formula & space group & system & method & remark & electron affinity [eV] & measured \\
\hline
wurtzite cadmium oxide & - & (11$\bar{2}$0) facet, film 3.6 angstroms in thickness & DFT-r2SCAN & - & 4.63 & - \\
Ga$_5$AlN$_3$As$_3$ & P31m & (10$\bar{1}$0) facet, film 10.7 angstroms in thickness & DFT-HSE06 & - & 4.17 & - \\
CdSnAsSb & R3m & (11$\bar{2}$0) facet, film 8.9 angstroms in thickness & DFT-r2SCAN & - & 4.41 & - \\
Rb2SiF6 & Fm-3m & (110) surface, 5.9 Å film & optB88-vdW & - & 1.05 & - \\
Ca$_3$InN$_3$ & P6$_3$/m & (0001) facet, film 5.0 angstroms in thickness & DFT-PBEsol & - & 2.90 & - \\
Rb$_2$TiBr$_4$I$_2$ & C2/m & (110) facet, film 12.4 angstroms in thickness & SCAN+rVV10 & - & 4.58 & - \\
Ca$_2$Ti$_2$SnO$_8$ & C2/m & (100) facet, film 10.4 angstroms in thickness & DFT-r2SCAN & - & 0.58 & - \\
β-cristobalite-type germania & I$\bar{4}$2d & (110) facet, film 9.0 angstroms in thickness & DFT-r2SCAN & - & 5.61 & - \\
GaAlSeS & P3m1 & ultrathin sheet, number of layers: 1 & DFT-r2SCAN & doubtful & 3.31 & - \\
Sc$_2$CS & P6$_3$/mmc & (11$\bar{2}$0) facet, film 3.4 angstroms in thickness & N12 & - & 2.67 & - \\
Ag$_2$HgSiSe$_4$ & I$\bar{4}$2m & (100) facet, film 14.6 angstroms in thickness & DFT-HSE06 & - & 5.15 & - \\
Y3ScC2Se2 & P3m1 & (11-20) surface, 3.7 Å film & DFT-PBEsol & - & 2.37 & - \\
LaCuS$_2$ & Pnma & (100) facet, film 21.5 angstroms in thickness & DFT-r2SCAN & - & 3.19 & - \\
Na$_5$InO$_4$ & Pmmn & (001) facet, film 10.9 angstroms in thickness & PBEsol+D3(BJ) & - & 2.89 & - \\
AlSb & P42/mnm & (100) surface, 11.2 Å film & DFT-r2SCAN & - & 4.66 & AlSb (cubic, F-43m): electron affinity 3.6 eV \\
In$_2$S$_3$ (indium(III) sulfide) & R$\bar{3}$c & (11$\bar{2}$0) facet, film 6.6 angstroms in thickness & DFT (LDA) & - & 5.49 & - \\
SrSn$_2$Te$_3$ & Pmc2$_1$ & (110) facet, film 4.0 angstroms in thickness & DFT-PBEsol & - & 3.79 & - \\
ordered Cd$_{0.25}$Zn$_{0.75}$S & Cm & (010) facet, film 7.7 angstroms in thickness & DFT-PBEsol & - & 3.76 & - \\
In2GaP2Sb & I-4m2 & (100) surface, 10.5 Å film & DFT (LDA) & - & 4.37 & - \\
BeZn$_4$S$_5$ & I$\bar{4}$m2 & (100) facet, film 3.7 angstroms in thickness & sX-LDA & - & 3.06 & - \\
cubic boron arsenide & F$\bar{4}$3m & (110) facet, film 16.9 angstroms in thickness & DFT-PBEsol & - & 4.87 & - \\
GaSe & - & sheet & PBE0@PBE & - & 2.99 & - \\
HfPt2S3Se3 & Cm & sheet, 2 layers & r2SCAN+D3(BJ) & doubtful & 5.08 & - \\
Sn3GeS4Se4 & Pm & sheet, 1 layer & r2SCAN+D3(BJ) & - & 5.42 & - \\
BeP2 & C2/c & (001) surface, 7.5 Å film & DFT-PBEsol & - & 3.83 & - \\
TlAuI$_6$ & C2/m & (010) facet, film 11.2 angstroms in thickness & DFT-HSE06 & - & 4.46 & - \\
Cd$_6$SSe$_4$Te & C2 & (100) facet, film 12.9 angstroms in thickness & DFT-PBEsol & - & 4.47 & - \\
SrAg$_2$Te$_2$ & P$\bar{3}$m1 & (10$\bar{1}$1) facet, film 14.2 angstroms in thickness & HISS & - & 2.72 & - \\
CsAgCdTe$_2$ & I$\bar{4}$m2 & (100) facet, film 6.8 angstroms in thickness & DFT-PBEsol & - & 3.47 & - \\
ZnO$_2$ (zinc peroxide) & Pa$\bar{3}$ & (001) facet, film 4.9 angstroms in thickness & DFT-PBEsol & - & 3.47 & - \\
CrSCl (chromium sulfide chloride) & P3m1 & ultrathin sheet, number of layers: 1 & r2SCAN+rVV10 & doubtful & 4.87 & - \\
InGa2Al3P6 & C2 & (100) surface, 11.7 Å film & DFT (LDA) & - & 4.51 & - \\